Ni8 Pt1 Zr3 (space group R3m, No. 160) was studied in DFT (r2SCAN), where its mean ε2 over 800–2500 nm (interband only, no Drude term) equals 62.
Within DFT (r2SCAN), Ba5Sr2In5 (space group R-3m) is found to have a mean ε2 over 800–2500 nm (interband only, no Drude term) of 37.